K2SBr3F3 [Fmm2] by SCAN → formation energy -1.59 eV per atom